Calculated properties

ordered Al0.75In0.25N (P-43m) by PET-OMat-S (machine-learned potential) → bulk modulus B 172 GPa
ZrHf3N4 (C2/m) by MACE-MPA-0 (machine-learned potential) → bulk modulus B 271 GPa
In3AlGa2P5As (P1) by PET-OMAD-S (machine-learned potential) → bulk modulus B 69 GPa
ordered Cs0.5Rb0.5NaBeF4 (P3) by PBEsol → bulk modulus B 26 GPa
ZnHg3S2Te2 (P3m1) by Stillinger-Weber (force field) → bulk modulus B 55 GPa
ordered Sn0.75Si0.25 (P-4m2) by PBE → bulk modulus B 44 GPa
VW3Si8 (Immm) by SevenNet-0 (machine-learned potential) → bulk modulus B 214 GPa
PbSi3C2Ge2 (Pm) by PET-MAD-S 1.6 (machine-learned potential) (remark: doubtful: it relaxed to a cell whose proportions differ from the given one's by over 8%) → bulk modulus B 90 GPa
Hf4AuZn (C2/m) by PET-OMat-S (machine-learned potential) → bulk modulus B 117 GPa
YInScAlN4 (P2/m) by PBE → bulk modulus B 183 GPa
Pt (Fm-3m) by r2SCAN → bulk modulus B 273 GPa; vs measured: bulk modulus = 277 GPa (fcc)
HfNb2CN2 (Immm) by PET-OMat-S (machine-learned potential) → bulk modulus B 264 GPa
Ga4Al2P5N (C2) by PBEsol → bulk modulus B 96 GPa
In2GaSb3 (P3m1) by AM05 → bulk modulus B 43 GPa
Zn5S2Se2Te (I-4m2) by SevenNet-l3i5+D3(BJ) (machine-learned potential) → bulk modulus B 68 GPa
Bi3Fe2NiS8 (R3m) by PET-OMat-S (machine-learned potential) → bulk modulus B 57 GPa
ordered KAl0.5In0.5Te2 (I-42m) by PET-OMat-S+D3(BJ) (machine-learned potential) → bulk modulus B 21 GPa
Hf2CN (P4/mmm) by r2SCAN → bulk modulus B 266 GPa
ordered Ge1.5Sn0.5SiN4 (Pm) by MACE-MPA-0 (machine-learned potential) → bulk modulus B 148 GPa
LiAg (R-3m) by r2SCAN → bulk modulus B 46 GPa
Ba2NaAgCu2O4 (P-1) by PBE → bulk modulus B 42 GPa
Sn3SbAs2 (Immm) by PET-OMAD-S (machine-learned potential) → bulk modulus B 61 GPa
ordered In0.25Ga0.75Sb (P-43m) by PBEsol → bulk modulus B 50 GPa
rock salt gallium monoarsenide by PBE → bulk modulus B 74 GPa; vs measured: GaAs (F-43m): bulk modulus = 74.8 GPa (single crystal, 300 K, from single-crystal elastic constants)
ordered Cd0.5Zn0.5GeO3 (R3) by MACE-MPA-0 (machine-learned potential) → bulk modulus B 75 GPa
Ga5P2NAs2 (Pm) by PET-OMat-S (machine-learned potential) → bulk modulus B 74 GPa
Ru2Fe4CoNi5 (I4mm) by PET-OMat-S (machine-learned potential) → bulk modulus B 192 GPa
Ga5AlPN2As3 (Pm) by PET-MAD-S 1.6 (machine-learned potential) → bulk modulus B 90 GPa
YSc3In2N6 (C2/m) by PBEsol → bulk modulus B 190 GPa
Ti2Al2CN (Imm2) by PET-MAD-S 1.6 (machine-learned potential) → bulk modulus B 168 GPa
Ta2Ga3 (P4/m) by PET-MAD-S 1.6 (machine-learned potential) → bulk modulus B 136 GPa
Ti3Cr2N5 (C2/m) by PET-OMat-S (machine-learned potential) → bulk modulus B 227 GPa